Computed values

The neutral Ir vacancy (V_Ir) in Ir2AuTe4 (Fd-3m) (supercell of 56 atoms) was studied in optB86b-vdW, where its average DOS within approximately ±0.4 eV of the Fermi level equals 0.439 states/eV per atom.